Simulation summary

We ran r2SCAN on CsTlCuF<sub>6</sub> (space group Imma, No. 74) and found that its electron effective mass along c is 1.6 mₑ, its m<sub>e</sub>* along b is 1.7 mₑ and its m<sub>e</sub>*[100] is 1.8 mₑ. When VIBr3 (space group Pmn21) is calculated with r2SCAN+U+rVV10, the m<sub>e</sub>* along b is 4.0 mₑ, the m<sub>e</sub>*[100] is 4.2 mₑ and the electron effective mass along c is 6.7 mₑ. When CeBiSe2F2 (space group R-3m) is calculated with r2SCAN, the electron effective mass in the ab plane is 0.49 mₑ and the electron effective mass along c is 5.6 mₑ. We ran r2SCAN on Ca2InO3F (space group P4/nmm) and found that its electron effective mass in the ab plane is 0.35 mₑ and its electron effective mass along c is 0.63 mₑ. When MnInF<sub>5</sub> (space group C2/c, No. 15) is calculated with r2SCAN+U, the m<sub>e</sub>* along b is 0.53 mₑ and the conduction-band effective mass normal to that direction is 0.55 mₑ. We ran r2SCAN on strontium orthostannate (space group Pbam, No. 55) and found that its electron effective mass along c is 0.30 mₑ, its m<sub>e</sub>*[100] is 0.43 mₑ and its m<sub>e</sub>* along b is 0.46 mₑ. We ran r2SCAN+rVV10 on alpha-TiNBr (space group Pmmn) and found that its m<sub>e</sub>*[100] is 0.23 mₑ and its m<sub>e</sub>* along b is 0.38 mₑ. When Sr<sub>2</sub>UO<sub>4</sub> (space group Pbam, No. 55) is calculated with r2SCAN+U, the electron effective mass along c is 0.55 mₑ, the m<sub>e</sub>*[100] is 0.90 mₑ and the m<sub>e</sub>* along b is 1.1 mₑ. When MnIrO<sub>6</sub> (space group C2, No. 5) is calculated with r2SCAN+rVV10, the m<sub>e</sub>*[100] is 1.8 mₑ and the m<sub>e</sub>* along b is 2.0 mₑ. When NaTl<sub>3</sub>MnCl<sub>6</sub> (space group R-3c, No. 167) is calculated with r2SCAN+U+rVV10, the electron effective mass in the ab plane is 0.85 mₑ and the electron effective mass along c is 2.2 mₑ. When Sr<sub>5</sub>Cu<sub>2</sub>O<sub>8</sub> (space group I4/mmm, No. 139) is calculated with r2SCAN, the electron effective mass in the ab plane is 0.56 mₑ and the electron effective mass along c is 3.8 mₑ. When lead monoxide (space group Cmcm, No. 63) is calculated with r2SCAN+rVV10, the m<sub>e</sub>*[100] is 0.27 mₑ, the electron effective mass along c is 0.44 mₑ and the m<sub>e</sub>* along b is 0.84 mₑ. When RbCo2F6 (space group C2/m) is calculated with r2SCAN+U, the m<sub>e</sub>* along b is 3.5 mₑ. When BaS<sub>6</sub> (space group Pbca, No. 61) is calculated with r2SCAN+rVV10, the m<sub>e</sub>* along b is 0.75 mₑ, the m<sub>e</sub>*[100] is 1.3 mₑ and the electron effective mass along c is 1.9 mₑ. When CaMgGe2O6 (space group C2/c) is calculated with r2SCAN, the electron effective mass in a direction tilted 12 degrees from the c axis is 0.37 mₑ, the effective mass of electrons at an angle of 12° to the normal of the (100) plane is 0.44 mₑ and the m<sub>e</sub>* along b is 0.45 mₑ. We ran r2SCAN+rVV10 on cesium tetrathioantimonate (space group Pnma, No. 62) and found that its m<sub>e</sub>* along b is 0.57 mₑ, its electron effective mass along c is 1.1 mₑ and its m<sub>e</sub>*[100] is 1.2 mₑ. When Ba<sub>2</sub>TaO<sub>3</sub>N (space group Immm, No. 71) is calculated with r2SCAN, the m<sub>e</sub>* along b is 0.17 mₑ and the m<sub>e</sub>*[100] is 0.28 mₑ. When LaH(CN<sub>2</sub>) (space group P2<sub>1</sub>/m, No. 11) is calculated with r2SCAN, the electron effective mass m<sub>e</sub>* at 4° from a is 1.5 mₑ, the m<sub>e</sub>* along b is 1.5 mₑ and the effective mass of electrons at an angle of 4° to the normal of the ab plane is 2.9 mₑ. When K<sub>6</sub>OBr<sub>4</sub> (space group R-3c, No. 167) is calculated with r2SCAN+rVV10, the electron effective mass in the ab plane is 0.41 mₑ and the electron effective mass along c is 0.42 mₑ. When AlPSe3 (space group C2/m) is calculated with r2SCAN+rVV10, the m<sub>e</sub>* along b is 0.13 mₑ, the effective mass of electrons at an angle of 6° to the normal of the (100) plane is 0.74 mₑ and the electron effective mass in a direction tilted 6 degrees from the c axis is 6.3 mₑ. We ran r2SCAN on PuWO<sub>6</sub> (space group R-3, No. 148) and found that its electron effective mass in the ab plane is 1.9 mₑ and its electron effective mass along c is 3.3 mₑ. We ran r2SCAN+rVV10 on CrPSe<sub>2</sub>S<sub>2</sub> (space group C2/m, No. 12) and found that its m<sub>e</sub>* along b is 0.55 mₑ, its m<sub>e</sub>*[100] is 0.66 mₑ and its electron effective mass along c is 20 mₑ. We ran r2SCAN+rVV10 on K2LaSmS4 (space group P2/m) and found that its electron effective mass m<sub>e</sub>* at 13° from a is 0.58 mₑ, its m<sub>e</sub>* along b is 0.64 mₑ and its effective mass of electrons at an angle of 13° to the normal of the ab plane is 0.79 mₑ. We ran r2SCAN on AgPdF<sub>6</sub> (space group P-1, No. 2) and found that its electron effective mass m* along a direction tilted 28° from the reciprocal axis b* is 8.4 mₑ, its electron effective mass in a direction tilted 39 degrees from the c axis is 12 mₑ and its effective mass of electrons at an angle of 40° to the normal of the (100) plane is 18 mₑ. We ran r2SCAN on Sr<sub>4</sub>Nb<sub>2</sub>O<sub>9</sub> (space group P-1, No. 2) and found that its m<sub>e</sub>* along b is 0.54 mₑ and its conduction-band effective mass along the bc-plane normal is 3.5 mₑ. We ran r2SCAN+rVV10 on YUSe<sub>4</sub> (space group C2/m, No. 12) and found that its m<sub>e</sub>* along b is 4.0 mₑ, its electron effective mass in a direction tilted 10 degrees from the c axis is 9.4 mₑ and its effective mass of electrons at an angle of 10° to the normal of the (100) plane is 22 mₑ. We ran r2SCAN on La<sub>3</sub>YN<sub>4</sub> (space group P2/c, No. 13) and found that its m<sub>e</sub>* along b is 0.41 mₑ and its conduction-band effective mass normal to that direction is 0.34 mₑ. We ran r2SCAN+U on CoPbK2O4 (space group I-4) and found that its electron effective mass in the ab plane is 0.49 mₑ and its electron effective mass along c is 0.24 mₑ. We ran r2SCAN on CsSrRhF<sub>6</sub> (space group Imma, No. 74) and found that its m<sub>e</sub>*[100] is 0.84 mₑ, its electron effective mass along c is 6.7 mₑ and its m<sub>e</sub>* along b is 10 mₑ. We ran r2SCAN on Tl3PbCu2F9 (space group C2/m) and found that its effective mass of electrons at an angle of 13° to the normal of the (100) plane is 18 mₑ, its m<sub>e</sub>* along b is 23 mₑ and its electron effective mass in a direction tilted 13 degrees from the c axis is 27 mₑ. When Rb<sub>2</sub>HoPuTe<sub>4</sub> (space group P2/m, No. 10) is calculated with r2SCAN+rVV10, the m<sub>e</sub>* along b is 5.0 mₑ and the electron effective mass m<sub>e</sub>* at 6° from a is 23 mₑ. We ran r2SCAN on barium tungstate-II and found that its m<sub>e</sub>* along b is 3.5 mₑ, its electron effective mass m<sub>e</sub>* at 13° from a is 5.2 mₑ and its effective mass of electrons at an angle of 13° to the normal of the ab plane is 18 mₑ.